PBE0 run on SnTi2Pb3O9 [Pm] finished: calculated minimum direct band gap = 3.876 eV